Simulation summary

Q: What does HSE06 give for the (010) surface of brookite TiO2 [Pbca] (13.9 Å film)?
A: The ionization potential (IP) is 8.79 eV.
As measured, TiO2 (anatase, I41/amd) has an ionisation energy of 7.3 eV (valence band maximum relative to vacuum).